First-principles data

When Cs2AuCdI (P4/nmm) is calculated with PBEsol+D3, the density of states within about 0.2 eV of the Fermi level is 0.287 states/eV per atom.

We ran mBEEF on CaZr2Ir2 (#139) and found that its volume is 22.0 Å³/atom.

We ran hybrid DFT (HSE06) on LaPd2B2C (I4/mmm) and found that its calculated band gap is 0.00 eV. In the lab, it shows a band gap of 0 eV (LuNi2B2C type, a metal, no gap).

We ran hybrid DFT (HSE06) on LiHfPtGa (F-43m) and found that its volume is 15.3 Å³/atom.

When Sc4As3S (Cmmm) (-2% biaxial strain in the (001) plane) is calculated with r2SCAN+SOC, the volume is 19.3 Å³/atom.

When IrAgCu2Al4 (P3m1) is calculated with PET-OMat-S (machine-learned potential), the volume is 15.3 Å³/atom.

When InAl3P3Sb (#25) ((001) biaxial strain, ε = +3%) is calculated with DFT (r2SCAN) (remark: without LO-TO splitting), the highest zone-center phonon is 406 cm-1.

When SrAl2Si2O8 (P-3) is calculated with MS0, the calculated smallest direct gap is 5.695 eV.

We ran hybrid DFT (HSE06) on Rh6ZnGaSn4 (#191) and found that its elastic constant C33 is 297.4 GPa, its elastic constant C44 is 69.30 GPa, its Poisson's ratio (Hill average) is 0.310, its longitudinal speed of sound in a polycrystal is 5.050 km/s, its transverse speed of sound in a polycrystal is 2.648 km/s and its elastic Debye temperature is 332.6 K.

When Mg2Y (#139) is calculated with DFT (LDA), the density of states within about 0.2 eV of the Fermi level is 0.893 states/eV per atom, the mean Fermi velocity is 4.207 10⁵ m/s, the shear modulus (Hill average) is 25.47 GPa, the Young's modulus (Hill average) is 63.72 GPa, the elastic constant C11 is 67.38 GPa and the elastic constant C12 is 23.62 GPa.

When SrMg2Y (#123) is calculated with DFT (r2SCAN), the resistivity at 300 K is 46.3 μΩ cm.

When Zr3AgAl3Si2 (P-62m) is calculated with hybrid DFT (HSE06), the calculated band gap is 0.00 eV.

We ran hybrid DFT (HSE06) on β-Mg3As2 and found that its calculated smallest direct gap is 1.729 eV. In experiments on Mg3As2 (cubic, Ia-3), the band gap is 2.6 eV.

We ran hybrid DFT (HSE06) on MgZnS2 (#122) and found that its calculated band gap is 3.94 eV.

We ran DFT (r2SCAN) on Ag5Sn (P-62m) (-2% biaxial strain in the (0001) plane) and found that its volume is 17.8 Å³/atom.

We ran AM05 on PtNiAgAl3 (#99) and found that its volume is 14.0 Å³/atom.

We ran PET-OMat-S (machine-learned potential) on Ca2Cu2In (#71) (fixed Ba2Cu2In cell) (remark: doubtful: it relaxed to a cell whose proportions differ from the given one's by over 8%; without LO-TO splitting) and found that its highest zone-center phonon is 123 cm-1.

When La2ScAu (P4mm) is calculated with DFT (LDA), the volume is 25.4 Å³/atom.

When TlAsTe2 (#160) is calculated with hybrid DFT (HSE06) (remark: without LO-TO splitting), the highest zone-center phonon is 180 cm-1.

We ran PET-MAD-S 1.6 (machine-learned potential) on Li2MgCl2Br2 (#65) and found that its shear modulus (Hill average) is 13.84 GPa, its Young's modulus (Hill average) is 35.15 GPa, its Poisson's ratio (Hill average) is 0.270, its longitudinal speed of sound in a polycrystal is 3.846 km/s, its transverse speed of sound in a polycrystal is 2.159 km/s and its elastic Debye temperature is 257.3 K.

When CsAgSiF6 (#149) is calculated with MVS, the electron effective mass is 0.70 m_e.

When YOBr (#166) (fixed YOCl cell) is calculated with r2SCAN+D3(BJ), the calculated smallest direct gap is 4.801 eV.

When Ba2LaZrO6 (#12) (-0.8% axial strain in the [010] direction) is calculated with DFT (PBEsol) (remark: without LO-TO splitting), the highest zone-center phonon is 675 cm-1.

When orthorhombic ZnGeN2 (-2% axial strain in the [100] direction) is calculated with PET-MAD-S 1.6 (machine-learned potential), the energy relative to the unstrained cell is 3.913 meV/atom and the uniaxial stress, positive in tension is -5.474 GPa.